crystal	space group	method	result
rhombohedral UCe4O8S2	R-3m	r²SCAN+rVV10	nearest neighbours (U–O) 2.12 Å; nearest neighbours (Ce–O) 2.34 Å; nearest neighbours (Ce–S) 2.71 Å
hexagonal Co3SmB2	P6/mmm	r2SCAN	nearest neighbours (Co–B) 2.08 Å; nearest neighbours (Sm–B) 2.94 Å
monoclinic SnN2F2	Cm	r²SCAN+rVV10	nearest neighbours (N–N) 1.09 Å; nearest neighbours (Sn–F) 2.03 Å
K2Bi2SnSe6	P-31m	r²SCAN+rVV10	nearest neighbours (Sn–Se) 2.72 Å; nearest neighbours (Bi–Se) 2.95 Å; nearest neighbours (K–Se) 3.34 Å
Ni2PtCu	Cmmm	r2SCAN	nearest neighbours (Ni–Ni) 2.57 Å; nearest neighbours (Pt–Cu) 2.57 Å
orthorhombic AgYbCeTe3	Cmcm	r²SCAN+rVV10	nearest neighbours (Ag–Te) 2.77 Å; nearest neighbours (Ce–Te) 3.19 Å; nearest neighbours (Yb–Te) 3.20 Å
Cu2Sn	Fd-3m	r2SCAN	nearest neighbours (Cu–Cu) 2.53 Å; nearest neighbours (Cu–Sn) 2.97 Å
tetragonal Au2Pd9Cr	P4/mmm	r2SCAN	nearest neighbours (Cr–Pd) 2.72 Å; nearest neighbours (Pd–Pd) 2.72 Å; nearest neighbours (Pd–Au) 2.79 Å